Simulation summary

AgBaBiSr (F$\bar{4}$3m) | DFT (PBEsol) | cell volume per atom: 33 Å³ per atom
Ir2MnTe6 (C2/m), (010) surface, 4.0 Å film | DFT (PBEsol) | electronic density of states near the Fermi level (within about 0.2 eV): 0.571 states/eV per atom | spin polarisation near the Fermi level: -12.73 % | maximum local spin moment: 3.337 μB
Cu$_{3}$Si (Pm$\bar{3}$m) | DFT (PBEsol) | enthalpy of formation: -0.1 eV per atom; vs expt.: Cu3Si (phase not stated): formation enthalpy -13.6 kJ/mol
(100)-oriented CaCdPd surface (Pnma), 10.8 Å thick layer | r2SCAN+D3(BJ)-ATM | electronic density of states near the Fermi level (within about 0.2 eV): 0.451 states/eV per atom